{"formula": "Zr6InSb2", "sg": "P-62m", "xc": "DFT-r2SCAN", "resistivity times mean free path along worst axis [×10⁻¹⁶ Ω m²]": 76.5}
{"formula": "Y2AuAl", "sg": "Amm2", "xc": "DFT-r2SCAN", "resistivity times mean free path along worst axis [×10⁻¹⁶ Ω m²]": 39.0}
{"formula": "Ta2Nb3In", "sg": "P4/mmm", "xc": "DFT-r2SCAN", "resistivity times mean free path along worst axis [×10⁻¹⁶ Ω m²]": 18.2}
{"formula": "Ti5PtZn2", "sg": "I4/mmm", "xc": "DFT-r2SCAN", "resistivity times mean free path along worst axis [×10⁻¹⁶ Ω m²]": 69.8}
{"formula": "LaRuIrP2", "sg": "P4/nmm", "xc": "DFT-r2SCAN", "resistivity times mean free path along worst axis [×10⁻¹⁶ Ω m²]": 57.2}
{"formula": "BaRuRhAs2", "sg": "I-4m2", "xc": "DFT-r2SCAN", "resistivity times mean free path along worst axis [×10⁻¹⁶ Ω m²]": 40.1}
{"formula": "CaPd4Al8", "sg": "I4/mmm", "xc": "DFT-r2SCAN", "resistivity times mean free path along worst axis [×10⁻¹⁶ Ω m²]": 22.0}
{"formula": "La2Mg4RhAu", "sg": "Amm2", "xc": "DFT-r2SCAN", "resistivity times mean free path along worst axis [×10⁻¹⁶ Ω m²]": 39.5}
{"formula": "LaHfIn6", "sg": "P4/mmm", "xc": "DFT-r2SCAN", "resistivity times mean free path along worst axis [×10⁻¹⁶ Ω m²]": 18.3}
{"formula": "Sn3AsSe2", "sg": "I4/mmm", "xc": "r²SCAN+rVV10", "resistivity times mean free path along worst axis [×10⁻¹⁶ Ω m²]": 62.4}
{"formula": "Ti3Ni7", "sg": "C2/m", "xc": "DFT-r2SCAN", "resistivity times mean free path along worst axis [×10⁻¹⁶ Ω m²]": 63.5}
{"formula": "CaMg3Ga", "sg": "P21/m", "xc": "DFT-r2SCAN", "resistivity times mean free path along worst axis [×10⁻¹⁶ Ω m²]": 23.7}
{"formula": "Ta2Nb2Ru", "sg": "I4/mmm", "xc": "DFT-r2SCAN", "resistivity times mean free path along worst axis [×10⁻¹⁶ Ω m²]": 24.3}
{"formula": "VAs", "sg": "I41md", "xc": "DFT-r2SCAN", "resistivity times mean free path along worst axis [×10⁻¹⁶ Ω m²]": 192}
{"formula": "Hf2CuZn3", "sg": "Pmm2", "xc": "DFT-r2SCAN", "resistivity times mean free path along worst axis [×10⁻¹⁶ Ω m²]": 15.6}
{"formula": "NiPdGaAl", "sg": "P4mm", "xc": "DFT-r2SCAN", "resistivity times mean free path along worst axis [×10⁻¹⁶ Ω m²]": 8.83}
{"formula": "Sc13Mg2", "sg": "P-1", "xc": "DFT-r2SCAN", "resistivity times mean free path along worst axis [×10⁻¹⁶ Ω m²]": 39.3, "spin polarisation of current [%]": 17}
{"formula": "YRuSb2", "sg": "P4/nmm", "xc": "DFT-r2SCAN", "resistivity times mean free path along worst axis [×10⁻¹⁶ Ω m²]": 42.2}
{"formula": "ScMg3Pd4", "sg": "P4/mmm", "xc": "DFT-r2SCAN", "resistivity times mean free path along worst axis [×10⁻¹⁶ Ω m²]": 39.5}
{"formula": "Cr5Rh6Sn", "sg": "Immm", "xc": "DFT-r2SCAN", "resistivity times mean free path along worst axis [×10⁻¹⁶ Ω m²]": 18.0}
{"formula": "La4MgGa3", "sg": "P4/mmm", "xc": "DFT-r2SCAN", "resistivity times mean free path along worst axis [×10⁻¹⁶ Ω m²]": 31.3}
{"formula": "Pd4CuAl5", "sg": "P4/mmm", "xc": "DFT-r2SCAN", "resistivity times mean free path along worst axis [×10⁻¹⁶ Ω m²]": 15.1}
{"formula": "ScSn", "sg": "Pnma", "xc": "DFT-r2SCAN", "resistivity times mean free path along worst axis [×10⁻¹⁶ Ω m²]": 61.9}
{"formula": "ZrPd4Sn", "sg": "Cmmm", "xc": "DFT-r2SCAN", "resistivity times mean free path along worst axis [×10⁻¹⁶ Ω m²]": 21.0}